Simulation summary

Ga₂Al₁₀As₇PSb₄ [No. 8]; DFT (PBEsol); volume: 24.7 Å³/atom
BiGaO₃ [No. 14], point defect V_Ga⁰, 40-atom supercell; DFT (LDA); net spin moment of the cell: 1 μB; largest spin moment on one atom: 0.179 μB
MgNi₂Al [No. 225], (110) face, film thickness 10.3 Å; DFT (PBEsol); surface energy: 1.54 J/m2
PdCu₂Si [No. 69]; DFT (PBEsol); volume: 12.4 Å³/atom